Crystal  Case  Theory  Remark  Core-level Hf 4f7/2 binding-energy shift (relative to Hf bonded to 4 N in gaseous Hf(NEtMe)4) [eV]  Initial-state part of the Hf 4f7/2 shift (relative to Hf bonded to 4 N in gaseous Hf(NEtMe)4) [eV]  Final-state (screening) part of the Hf 4f7/2 shift (relative to Hf bonded to 4 N in gaseous Hf(NEtMe)4) [eV]
hydroxylated (-111) surface of monoclinic HfO2 with 2.3 terminal and 2.3 bridging OH groups per nm²  Hf atom (in C6H15HfN2; bonded to 2 N and C, and to 2 O of the surface) of the adsorbed product of the step O-Hf(NEtMe)3* → O-Hf(NEtMe)(NMeCHMe)* + HNEtMe (earlier: Hf(NEtMe)4 binds at O-H and loses NEtMe as HNEtMe), surface coverage 0.76 nm⁻²  r2SCAN ΔSCF on r2SCAN+rVV10 geometries  not checked against measurements; the product may have lower forms; less sure for a transition metal in a compound  0.30  1.17  -0.87